Computed values

When Ag<sub>2</sub>La<sub>3</sub>In in P4/mmm is calculated with SevenNet-0 (machine-learned potential), the formation energy is -0.4 eV/atom.